r2SCAN predicts that monoclinic SrZnTeO5 [C2/c, No. 15] has an electronic permittivity of 3.61, an ionic permittivity of 7.96, a refractive index of 1.90, a birefringence of 0.054, a reflectance below the gap of 0.096 and an electronic polarisability of 12.0 Å³ per formula unit.